Simulation summary

1. CaYLiS<sub>3</sub> (C2/m, No. 12): HSE06 calculated bandgap 2.46 eV
2. Fr4AgBr3 (Cmmm): PBEsol directionally averaged hole effective mass (harmonic mean) 1.292 m₀, G<sub>VRH</sub> 4.73 GPa, Young's modulus (Voigt–Reuss–Hill average) 12.36 GPa, Poisson's ratio ν<sub>H</sub> in the Hill approximation 0.306, polycrystalline P-wave velocity 1.815 km s⁻¹
3. Co<sub>2</sub>PdPt<sub>5</sub> (I4/mmm, No. 139), -1.2% uniaxial strain along [001]: HISS calculated bandgap 0.00 eV
4. Ba<sub>2</sub>CuZnGe<sub>2</sub> (P-6m2, No. 187), on the lattice of Ba2CuZnSn2: PBEsol room-temperature resistivity 89.2 μΩ cm
5. AlPS3Se (P1), +1.6% biaxial strain in the (001) plane: r²SCAN wavenumber of the lowest-lying optical phonon at the Brillouin zone centre (negative if imaginary) 81.79 cm⁻¹, mean electronic dielectric constant ε<sub>∞</sub> 4.926, directionally averaged long-wavelength refractive index 2.219
6. Ca7LaZn2 (Amm2): PBEsol near-Fermi-level density of states (DOS, window half-width ≈ 0.4 eV) 1.261 states/eV per atom, frequency of the highest optical mode at Γ in the computed cell 185.1 cm⁻¹, formation energy referenced to the I4/mmm phases of Ca<sub>4</sub>Zn and La<sub>4</sub>Zn 56.51 meV atom⁻¹
7. MgAl<sub>2</sub>Se<sub>4</sub> (I-4, No. 82): PBEsol bulk modulus B<sub>0</sub> 36 GPa
8. SrLaFe<sub>2</sub>O<sub>6</sub> (Fm-3m, No. 225): M06-SX calculated bandgap 0.00 eV
9. TiMo<sub>2</sub>S<sub>4</sub>Se<sub>2</sub> (P-3m1, No. 164): rVV10 near-Fermi-level density of states (DOS, window half-width ≈ 0.2 eV) 0.475 states/eV per atom, G<sub>VRH</sub> 29.04 GPa, Young's modulus (Voigt–Reuss–Hill average) 72.01 GPa, elastic stiffness constant C<sub>11</sub> 138.9 GPa, elastic stiffness constant C<sub>12</sub> 14.59 GPa, elastic stiffness constant C<sub>13</sub> 24.50 GPa
10. MoWO<sub>5</sub> (I4mm, No. 107): PBEsol ρ 4.867 g cm⁻³, ⟨d<sub>NN</sub>⟩ 1.864 angstrom, lattice parameter a 5.212 angstrom, c-axis lattice parameter 9.036 angstrom, average distance from the Mo site to its 5 nearest neighbors 1.888 angstrom
11. Cd<sub>5</sub>ZnO<sub>6</sub> (P-4m2, No. 115): PBEsol frequency of the highest optical mode at Γ in the computed cell 568.4 cm⁻¹
12. MgGeSe<sub>2</sub> (P-3m1, No. 164): PBEsol directionally averaged hole effective mass (harmonic mean) 0.376 m₀, G<sub>VRH</sub> 36.81 GPa, Young's modulus (Voigt–Reuss–Hill average) 92.79 GPa, elastic stiffness constant C<sub>11</sub> 107.2 GPa, elastic stiffness constant C<sub>12</sub> 42.06 GPa
13. Ta<sub>2</sub>Se<sub>3</sub> (P2<sub>1</sub>/m, No. 11): r2SCAN-L calculated bandgap 0.00 eV
14. Cs<sub>2</sub>ThPbSeS<sub>3</sub> (Pm, No. 6): r²SCAN ρ 5.494 g cm⁻³, ⟨d<sub>NN</sub>⟩ 3.014 angstrom, lattice parameter a 7.537 angstrom, b lattice parameter 4.350 angstrom, c-axis lattice parameter 8.492 angstrom, β angle of the conventional unit cell 107.1 degrees
15. In<sub>7</sub>As<sub>5</sub>Sb<sub>2</sub> (I-4m2, No. 119): GFN1-xTB (tight binding) wavenumber of the lowest-lying optical phonon at the Brillouin zone centre (negative if imaginary) -31.00 cm⁻¹
16. KNa2AuO2 (Pnnm): WC wavenumber of the lowest-lying optical phonon at the Brillouin zone centre (negative if imaginary) 50.11 cm⁻¹
17. Rb<sub>2</sub>MnI<sub>4</sub> (I4/mmm, No. 139), -0.75% biaxial strain in the (001) plane: HSE06 frequency of the highest optical mode at Γ in the computed cell 152.4 cm⁻¹, maximum atom-resolved spin moment 4.662 μB, E<sub>strain</sub> 0.375 meV atom⁻¹, mean biaxial stress (tension positive) -0.183 GPa
18. Zr<sub>3</sub>S<sub>2</sub>Se<sub>4</sub> (P-3m1, No. 164), -2% biaxial strain in the (0001) plane: rVV10 E<sub>strain</sub> 8.977 meV atom⁻¹, mean biaxial stress (tension positive) -2.859 GPa
19. AuAlS<sub>2</sub> (Pccm, No. 49): r2SCAN+D3(BJ) formation energy -0.85 eV atom⁻¹
20. ScIn<sub>3</sub>O<sub>6</sub> (R3, No. 146): SevenNet-0 (machine-learned potential) bulk modulus B<sub>0</sub> 156 GPa
21. 1T-vanadium(IV) selenide: rVV10 wavenumber of the lowest-lying optical phonon at the Brillouin zone centre (negative if imaginary) 135.5 cm⁻¹
22. Mg3Zn2O5 (R-3m): PET-OMAD-S (machine-learned potential) wavenumber of the lowest-lying optical phonon at the Brillouin zone centre (negative if imaginary) 95.77 cm⁻¹, orientation-averaged phonon thermal conductivity at room temperature 8.527 W m-1 K-1, lattice contribution to the thermal conductivity normal to the c axis at room temperature 9.877 W m-1 K-1, κ<sub>L</sub> along the c axis at room temperature 5.828 W m-1 K-1, lattice thermal conductivity (κ<sub>xx</sub> + κ<sub>yy</sub> + κ<sub>zz</sub>)/3 at room temperature with one isotope per element 8.733 W m-1 K-1
23. Al4N2PSb (Pm), +1.5% uniaxial strain along [001]: HSE12 calculated bandgap 0.00 eV
24. Zn<sub>2</sub>SnSiAs<sub>4</sub> (I-42m, No. 121): MACE-MPA-0 (machine-learned potential) formation energy -0.19 eV atom⁻¹
25. Li<sub>4</sub>CuNBrCl (Imm2, No. 44), +1% biaxial strain in the (010) plane, other dimensions held: r2SCAN+D4 calculated smallest valence-to-conduction band gap at the same k-point 1.564 eV
26. BaSrMg<sub>4</sub>Cu<sub>4</sub> (Cmmm, No. 65): PBEsol near-Fermi-level density of states (DOS, window half-width ≈ 0.4 eV) 0.557 states/eV per atom, G<sub>VRH</sub> 17.19 GPa, Young's modulus (Voigt–Reuss–Hill average) 45.61 GPa, frequency of the highest optical mode at Γ in the computed cell 259.1 cm⁻¹, formation energy referenced to the I4/mmm phases of BaMg<sub>2</sub>Cu<sub>2</sub> and SrMg<sub>2</sub>Cu<sub>2</sub> 2.310 meV atom⁻¹, Poisson's ratio ν<sub>H</sub> in the Hill approximation 0.327
27. AuInSn (F-43m, No. 216): PBEsol mean atomic volume 24.0 Å³/atom
28. Pb<sub>5</sub>C<sub>4</sub>Ge (Cm, No. 8): PET-OMAD-S (machine-learned potential) mean atomic volume 20.4 Å³/atom
29. Fe3Ni2 (C2/m): HSE06 calculated bandgap 0.00 eV
30. ordered Mg<sub>0.5</sub>Zn<sub>0.5</sub>O (P4/mmm, No. 123), -3% uniaxial strain along [110]: rigid-ion Morse (force field) mean atomic volume 9.2 Å³/atom
31. ordered AlP<sub>0.25</sub>Sb<sub>0.75</sub> (I-42m, No. 121): r²SCAN wavenumber of the lowest-lying optical phonon at the Brillouin zone centre (negative if imaginary) 81.67 cm⁻¹
32. NbW<sub>3</sub> (Immm, No. 71), at 2 GPa: LDA near-Fermi-level density of states (DOS, window half-width ≈ 0.2 eV) 0.400 states/eV per atom, mean Fermi velocity ⟨v<sub>F</sub>⟩ 7.785 10⁵ m/s